a-InGaZnO₄ (low density, 5.24 g/cc), O atom (bonded to 1 Ga and 2 Zn; 1.76 Å from the defect) at interstitial H (charge +1; as a hydroxyl; nearest metals Ga at 2.4 Å, Ga at 2.5 Å, Zn at 2.9 Å, Zn at 3.1 Å and Ga at 3.2 Å) | r²SCAN (remark: not checked against measurements; a learned potential made the glass; without the cell's charged background, about 0.2 eV higher per unit of positive charge; with the core hole its sign may differ) | initial-state O 1s core-level binding energy shift relative to the O average in the defect-free film: 0.16 eV | initial-state ΔBE(O 1s) vs. the same atom without the defect: 0.30 eV